Computed values

According to r2SCAN, CaIr2Ga9 (P6/mmm) has a width of hyperbolic range of 0.00 eV and a mean interband ε2 from 800 to 2500 nm of 19. According to r2SCAN, SrMg(CO3)2 (R-3) has a formation energy of -2.33 eV per atom. At the r2SCAN level, CaGa2Sc (P4/mmm, no. 123) shows a bulk modulus of 58 GPa. According to r2SCAN+rVV10, CuLuSrTe3 (Cmcm, no. 63) has an electron effective mass of 0.48 electron masses. According to r2SCAN, H3NaO3Zn (P42bc, no. 106) has an energy above hull of 0.0 meV/atom, a cohesive energy of 3.63 eV/atom and a density of 3.05 g/cm³. At the r2SCAN+rVV10 level, Cd2InLiSe4 (Cm, no. 8) shows a volume of 27.1 Å³ per atom. According to r2SCAN+U, CrO2Sn (R-3m, no. 166) has a field gradient Vzz (O) of 1.15 ×10²¹ V/m², a field gradient's asymmetry (O) of 0.00, a quadrupole coupling size (O) of 0.714 MHz and a highest NQR line (O) of 0.214 MHz. At the r2SCAN shifted to the HSE06 gap level, CaCuGe2O6 (C2/c, no. 15) shows a refractive index at 589 nm (along b) of 1.74, a refractive index at 589 nm (at 32° from a) of 1.75 and a refractive index at 589 nm (at 52° from c) of 1.79. At the r2SCAN level, AlPd2 (Pnma, no. 62) shows a field gradient Vzz (Al) of 1.61 ×10²¹ V/m², a field gradient's asymmetry (Al) of 0.03, a quadrupole coupling size (Al) of 5.72 MHz and a highest NQR line (Al) of 1.72 MHz. According to r2SCAN+U, AlF5Ni (Immm, no. 71) has an electron mass (along a) of 18 m_e. According to r2SCAN, B3W4 (C2/m, no. 12) has an interband ε2 (3 eV) of 12 and an interband ε2 (5 eV) of 13. At the r2SCAN level, ZrTa5Nb6 (Immm) shows a mean Bader charge (Zr) of 0.91 e, a mean Bader charge (Ta) of -0.18 e and a mean Bader charge (Nb) of 0.00 e. At the r2SCAN level, Y4RuBi (C2/c) shows an elastic constant (C44) of 24.1 GPa, an elastic constant (C55) of 18.1 GPa, an elastic constant (C66) of 6.6 GPa, an elastic constant (C15) of 13.7 GPa, an elastic constant (C25) of 7.7 GPa and an elastic constant (C35) of -17.6 GPa. According to r2SCAN, the 119Sn nuclear gamma resonance (NGR) spectrum of Ba5SbSn2 (I4/mcm, no. 140) has an isomer shift against CaSnO3 or SnO2 (Sn) of 1.94 mm/s, a quadrupole splitting (Sn) of -1.68 mm/s, a field gradient Vzz (Sn) of 20.2 ×10²¹ V/m² and a field gradient's asymmetry (Sn) of 0.19. According to HSE06, AuCCa2Ir (P4/mmm, no. 123) has a calculated band gap of 0.00 eV. At the r2SCAN level, F6FrSe (R-3m, no. 166) shows a sizes of spin moments (with spin-orbit coupling, Se) of 0.16 μB.